Simulation summary

| crystal | symmetry | system | method | remark | result |
|---|---|---|---|---|---|
| an isolated pair of neutral Te and Pt atoms | - | lowest electronic state found, relative to the separate atoms | scalar-relativistic LDA | not checked against measurements | energy relative to the separated atoms at R = 0.4 Å 8678.1 eV; energy relative to the separated atoms at R = 0.45 Å 6040.1 eV; energy relative to the separated atoms at R = 0.5 Å 4354.2 eV; energy relative to the separated atoms at R = 0.6 Å 2428.7 eV; energy relative to the separated atoms at R = 0.7 Å 1398.2 eV; energy relative to the separated atoms at R = 0.8 Å 827.5 eV |
| neutral B atom interacting with a neutral Mn atom in vacuum | - | lowest-energy state found, zero impact parameter, as a function of c.m. collision energy | scalar-relativistic MP2 | not checked against measurements | distance of closest approach at 3 eV 1.248 Å; distance of closest approach at 10 eV 1.078 Å; distance of closest approach at 100 eV 0.683 Å; distance of closest approach at 300 eV 0.4969 Å; distance of closest approach at 1000 eV 0.3112 Å; distance of closest approach at 3000 eV 0.1898 Å |
| amorphous In-Ga mixed oxide with a molar In-to-Ga ratio of 1:1 | - | O atom (neighbours Ga at 1.90 Å (which has 4 O), Ga at 2.01 Å (5 O), Ga at 2.08 Å (6 O), In at 2.25 Å (6 O); 3.87 Å from the defect) at interstitial H (charge -1; as H on metal; nearest metals In at 1.9 Å, In at 2.3 Å, In at 2.7 Å, In at 3.2 Å and Ga at 3.4 Å) | r2SCAN ΔSCF | not checked against measurements; a learned potential made the glass; usually not the lowest form at this charge; without the cell's charged background, about 0.2 eV higher per unit of positive charge | O 1s core-level binding energy shift relative to the O average in the defect-free film 0.19 eV |
| clean Mo(110) surface | - | reaction Mo(NtBu)2(NMe2)2 → Mo(NtBu)(NMe2)2* + NtBu* (Mo(NtBu)2(NMe2)2 = bis(tert-butylimido)bis(dimethylamido)molybdenum) at a full inhibitor layer of butylphosphonic acid (bound by BuPO3H2 → PC4H10O3* + ½ H2; 5.9 per nm²), less one molecule per cell,, cell footprint 1.54 nm² | rev-vdW-DF2//r2SCAN+rVV10 | not checked against measurements; a structure isn't fully relaxed; a surface atom is drawn up, over an unknown barrier; from a constrained structure, not a true saddle; its electronic state is in doubt; the reference layer relaxed to a lower form | TS energy relative to separated reactants 7.03 eV; activation energy from the adsorbed state 7.59 eV; TS energy on the inhibited surface relative to that on the uninhibited surface, each at its best site 11.23 eV |
| C54 TiSi2(001) / CsCl-type IrAl(110) junction | - | layers listed bottom to top, 5:8 surface-cell match, strain up to 1.2%, close-packed rows of each crystal rotated 23° from those of the previous one, a < b < c setting | r2SCAN + Landauer transport | this method missed its lab check on sharp joins of pure metals; an idealized interface | Sharvin-corrected specific resistance 6.18 fΩ m²; average reflection probability for electrons incident from the lower TiSi2 78.2 %; average reflection probability of electrons arriving from the overlying IrAl 63.1 %; G/A (Landauer) 0.1143 ×10¹⁵ S/m² |
| splitting of adsorbed BH2N(C(CH3)(NCH3))(CH3) into surface-bound BH2 and N,N'-dimethylacetamidinate fragments on the (111) face of nickel | - | Me-amd: N,N'-dimethylacetamidinate | harmonic transition-state theory on RPBE//rev-vdW-DF2 | - | base-10 logarithm of the forward reaction rate constant in s⁻¹ at 200 °C 5.1; base-10 logarithm of the forward reaction rate constant in s⁻¹ at 300 °C 6.6; base-10 logarithm of the forward reaction rate constant in s⁻¹ at 400 °C 7.6; log10 of the site-normalized backward rate constant in s⁻¹ at unit coverages, 300 °C 9.7; log10 of the reactive sticking coefficient at 300 °C -9.0 |
| electron attachment to an isolated CHF2CF2CH2F molecule with dissociation into neutral CH2FCF2 and the CHF2⁻ anion | - | parent molecule: 1,1,2,2,3-pentafluoropropane | ωB97M-V//ωB97X-D3(BJ) | not checked against measurements | 0 K thermochemical threshold energy 3.23 eV |
| SiCl on CoSi2(110) with mixed Co/Si termination | - | 1.21 nm² of surface per periodic cell | RPBE//rev-vdW-DF2 | not checked against measurements; lies above a mixture of thinner and denser layers in rev-vdW-DF2 | average formation energy per adsorbate at a coverage of 3.3 nm⁻², relative to gas-phase SiH4, HCl and H2 -1.19 eV; average formation energy per adsorbate at a coverage of 4.9 nm⁻², relative to gas-phase SiH4, HCl and H2 -1.13 eV; average formation energy per adsorbate at a coverage of 8.2 nm⁻², relative to gas-phase SiH4, HCl and H2 -0.98 eV |
| the reaction CH* → C* + H* on Si-terminated Mo3Si(110) | - | - | optB88-vdW//rev-vdW-DF2 | not checked against measurements | reaction energy with each species adsorbed separately 1.10 eV |
| amorphous In-Zn mixed oxide with a molar In-to-Zn ratio of 2:1 | - | In atom (neighbours O at 2.10, 2.13, 2.15, 2.17, 2.27 and 2.62 Å; nearest metal Zn at 2.76 Å), pristine structure from quench run 1 | r²SCAN | not checked against measurements; a learned potential made the glass | initial-state In 1s core-level shift (CLS) from the mean In binding energy in the defect-free film -0.03 eV |
| IrAl | Pm-3m, #221 | free-standing 1.06 nm thick (110) film, 5-atomic-layer slab, ordered N adsorption on the top side at a coverage of 7.9 × 10¹⁴ atoms/cm² | r²SCAN | the adsorbed layer is unstable against desorbing as molecules | adsorption height of N relative to the highest film atom 0.73 Å; shortest N–Al adsorbate–substrate distance 1.83 Å; shortest N–Ir adsorbate–substrate distance 1.97 Å |
| the reaction AlH(CH3)2Cl* + Rh(PF3)2* → Al(CH3)2Cl* + RhH(PF3)2* on Al/Rh-terminated RhAl(110) | - | - | harmonic transition-state theory on optB88-vdW//rev-vdW-DF2 | the same calculation in rev-vdW-DF2 missed its lab check on barriers; the barrier may be far too high, as the path may not begin at the reactant's lowest pose; only an estimate, as no saddle converged | log10 of the site-normalized backward rate constant in s⁻¹ at unit coverages, 300 °C 1.4 |
| neutral B atom interacting with a neutral Tl atom in vacuum | - | lowest-energy state found, zero impact parameter, as a function of c.m. collision energy | scalar-relativistic Hartree-Fock | not checked against measurements | distance of closest approach at 300 eV 0.650 Å; distance of closest approach at 1000 eV 0.4349 Å; distance of closest approach at 3000 eV 0.2838 Å |
| gas-phase dissociation SiH3(OiPr)⁺ → SiH3⁺ + OiPr | - | - | ωB97M-V//ωB97X-D3(BJ) | not checked against measurements | dissociation energy at 0 K 3.06 eV |
| amorphous phase of In-Ga-Zn-O with 5:1:3 cation stoichiometry | - | In atom (bonded to 6 O; 3.94 Å from the defect) at an O vacancy (charge +2; the missing O was bonded to 3 In and 1 Zn; nearest metals In at 2.3 Å, In at 2.3 Å, Zn at 2.6 Å, In at 2.6 Å and In at 3.7 Å) | r²SCAN | not checked against measurements; a learned potential made the glass; without the cell's charged background, about 0.2 eV higher per unit of positive charge; with the core hole its sign may differ | initial-state In 1s core-level shift (CLS) from the mean In binding energy in the defect-free film 0.47 eV; initial-state contribution to the In 1s binding energy shift, referenced to the same atom with no defect present 0.46 eV |
| amorphous In-Ga oxide (In:Ga = 3:1) | - | O atom (bonded to 4 In at 2.18 to 2.34 Å), defect-free, quenched sample 1 | HSE06 on r2SCAN geometries | such values missed their lab check; a learned potential made the glass | NQCC C_Q for ¹⁷O 2.86 MHz |
| O vacancy with added 2 F near the interface of orthorhombic Hf0.5Zr0.5O2(100) on amorphous SiO2 | - | within orthorhombic-phase Hf0.5Zr0.5O2 at a distance of 0.3 Å from interface 1 | r²SCAN | one site in one model; the defect moves or rebonds away from this site; the same calculation in HSE06 missed its lab check | thermodynamic transition level (+2/+1) with respect to the valence band maximum of orthorhombic Hf0.5Zr0.5O2 0.14 eV |
| the reactant complex of the gas-phase oxidative addition CoCp(CO) + SiH2Cl2 → Co(SiH2Cl)CpCl(CO) | - | triplet | ωB97X-V | - | scissile Si–Cl bond distance 2.06 Å; Mayer bond order of the Si–Cl bond broken in the reaction 1.10; Co–Si distance (bond formed in the reaction) 3.76 Å; Mayer bond index of the Co-Si bond that the reaction creates 0.00; Co–Cl distance (bond formed in the reaction) 2.86 Å; Mayer bond index of the Co-Cl bond that the reaction creates 0.14 |
| the gas-phase ion-pair formation e⁻ + MoCl5(NHMe) → MoCl4(NHMe)⁺ + Cl⁻ + e⁻ | - | - | PBE0-D3(BJ)//ωB97X-D3(BJ) | not checked against measurements | 0 K thermochemical threshold energy 6.45 eV |
| gaseous BiOCl | - | name: chlorooxobismuth | ωB97M-V//ωB97X-D3(BJ) | - | E(cation, optimized) − E(cation, neutral geometry) -0.41 eV; anion relaxation energy (E_relaxed − E_neutral geometry) -0.21 eV |
| hydroxylated h-La2O3(0001) (rearranged, surface OH) after OH → Cl substitution at 2.5 nm⁻² | - | simulation cell with a 1.20 nm² cross-section parallel to the surface | r2SCAN+rVV10 | from a provisional projection | mean ICOHP of the intact La–O back bonds before modification, for surface La bonded to 1 Cl of the added atoms -3.00 eV; post-modification mean ICOHP of surviving back bonds to O at surface La bonded to 1 added Cl -3.10 eV |
| gas-phase oxidative addition Rh(MeCp) + H2O → RhH(MeCp)(OH) | - | - | PW6B95-D3(BJ)//ωB97X-D3(BJ) | the same calculation in ωB97M-V missed its lab check on activation energies | H(TS) − H(separated reactants) at 298 K on the triplet (S = 1) surface 45.5 kJ/mol |
| BCl3 adsorbed on fluorinated bixbyite Y2O3(111) with 3.1 bridging F per nm² | - | molecular adsorption, coverage 0.52 nm⁻² | r2SCAN+rVV10 | - | shortest Cl-Y bond length between adsorbate and surface 2.76 Å; shortest B-O bond length between adsorbate and surface 1.39 Å; largest-magnitude change in B-Cl bond length on adsorption (signed) 0.281 Å |
| Si3Ge (space group P-4m2) in which Bi replaces 6.25% of the Ge atoms (7.5×10²⁰ cm⁻³) | - | neutral dopants arranged periodically in an ordered alloy, fixed undoped r2SCAN cell, without spin-orbit interaction | r²SCAN | the same calculation in HSE06 missed its lab check | electron optical mass parallel to c for the rigid-band host at equal carrier concentration 0.426 m0; m*_opt ⊥ c (undoped host, rigid bands, same n) 0.453 m0 |
| beta-Si3N4 | P63/m | Re on Si's site, net spin 1 μB at charge +2 and 2 μB at charge +1 | r²SCAN | such barriers missed their lab check, and real ones can be far lower | height of the crossing point above the initial-state minimum in the configuration coordinate diagram, hole capture at q = +1 0.05 eV; Marcus barrier height for hole trapping at the defect with charge +1 0.05 eV |
| one Pt atom on free-standing monolayer 1H-MoS2 with a 21.8° tilt boundary of pentagons and heptagons, with S-S bonds | - | - | r2SCAN+rVV10 | not checked against measurements; leaving the opening costs more | through-sheet diffusion barrier from where the atom lands 1.08 eV; ΔE‡ for passage through the sheet from the most stable site 1.83 eV |
| C2H5(a) → C2H4(a) + H(a) on the Al-terminated (100) face of RuAl | - | - | harmonic transition-state theory on rev-vdW-DF2 | this method missed its lab check on barriers | base-10 logarithm of the forward reaction rate constant in s⁻¹ at 200 °C 1.1; base-10 logarithm of the forward reaction rate constant in s⁻¹ at 300 °C 3.2; base-10 logarithm of the forward reaction rate constant in s⁻¹ at 400 °C 4.7; log10 of the site-normalized backward rate constant in s⁻¹ at unit coverages, 300 °C 6.9 |
| clean Ir(111) surface | - | C atom (in CH3Ga; bonded to 3 H and Ga) of reacted GaMe3 (split into CH3Ga (on Ir) and 2 × CH3 (on Ir)), surface coverage 0.98 nm⁻² | PBEsol ΔSCF on r2SCAN+rVV10 geometries | not checked against measurements; other products may be lower | C 1s core-level shift relative to C bonded to 3 H and Ga in gas-phase GaMe3, with the work function of the adsorbate-free surface added -0.40 eV |
| gaseous RhF5 | - | name: rhodium pentafluoride | CCSD(T)//ωB97X-D3(BJ) | not checked against measurements | adiabatic electron affinity 5.90 eV |
| amorphous phase of In-Ga-Zn-O with 3:1:1 cation stoichiometry | - | O atom (bonded to 2 In and 1 Ga; to 3 In and 1 Ga without the defect; 2.03 Å from the defect) at an O vacancy (charge +2; the missing O was bonded to 2 In and 1 Ga; nearest metals Ga at 1.9 Å, In at 2.2 Å, In at 2.2 Å, In at 3.4 Å and In at 3.8 Å) | LAK on r2SCAN geometries | such values missed their lab check; a learned potential made the glass; includes a lasting rearrangement of the glass | NQCC C_Q for ¹⁷O 4.16 MHz |
| metathesis reaction BBr3 + SiH3N(CH3)2 → BBr2N(CH3)2 + SiH3Br in the gas phase | - | - | ωB97M-V//ωB97X-D3(BJ) | not checked against measurements | molar reaction enthalpy ΔrH at T = 298 K -119.8 kJ/mol; Gibbs free energy of the products relative to the reactants at 100 °C and 1 bar -115.3 kJ/mol; Gibbs free energy of the products relative to the reactants at 200 °C and 1 bar -114.0 kJ/mol; Gibbs free energy of the products relative to the reactants at 300 °C and 1 bar -112.6 kJ/mol; Gibbs free energy of the products relative to the reactants at 400 °C and 1 bar -111.2 kJ/mol |
| InGaZnO4 | P2/m, #10 | V_In-V_O, ordered cations, In-site coordination 6 O (2.19 Å mean) and O-site coordination 3 In + 1 Zn (2.12 Å mean), magnetic moment 1 μB at charge +2 and 2 μB at charge +1, metastable structure in charge state +2 | HISS | may be a broken-symmetry spin state; one charge is never the lowest (negative U); from an extrapolated curve; such barriers missed their lab check, and real ones can be far lower | height of the crossing point above the initial-state minimum in the configuration coordinate diagram, hole capture at q = +1 0.15 eV; Marcus barrier height for hole trapping at the defect with charge +1 0.16 eV |